We ran r²SCAN+rVV10 on a neutral vacant Pb site (site 2 of 2) in Cs3RbCd2Pb2 (#6) (32-atom supercell, elemental reference states) (remark: doubtful) and found that its formation energy is 1.91 eV.

When TiTaNi2Al4 (Pmm2) is calculated with LDA, the volume is 13.7 Å³ per atom.

When CuMnGaSeS2 (P1) is calculated with PET-OMat-S (machine-learned potential) (remark: not the ground state), the volume is 21.0 Å³ per atom.

When TiZr2TaSe8 (#10) is calculated with rVV10, the bulk modulus is 38 GPa.

We ran r²SCAN+rVV10 on LiYCu2P2(10-10) (#164) (t_film = 13.6 Å) and found that its work function is 4.61 eV.

When CaScCu2Ge2(11-20) (#164) (t_film = 6.3 Å) is calculated with HSE03, the calculated band gap is 0.00 eV.

When a neutral vacant Te site (next to 1 Cd, 1 Hg and 2 Mg) in Mg2Cd2HgTe5 (#5) (30-atom supercell, elemental reference states) is calculated with r²SCAN+D3(BJ)-ATM+SOC (remark: doubtful: it includes the strain energy of another functional's geometry), the formation energy is 2.55 eV.

We ran MVS on TaRh2(010) (#65) (t_film = 11.9 Å) and found that its work function is 4.73 eV.

When the (101) surface of V3Mo2Rh (P4/mmm) (5.7 Å film) is calculated with BEEF-vdW, the work function is 3.97 eV.

We ran MVS on a neutral vacant Ba site (site 1 of 2) in Ba3YHf2O9 (#164) (30 atoms per supercell) and found that its density of states within about 0.4 eV of the Fermi level is 0.834 states/eV per atom.

When LaAgZn2(001) (#62) (t_film = 15.3 Å) is calculated with SOGGA, the density of states within about 0.2 eV of the Fermi level is 0.787 states/eV per atom.

When B2NP(110) (#26) (t_film = 7.5 Å) is calculated with HSE, the calculated smallest direct gap is 2.409 eV.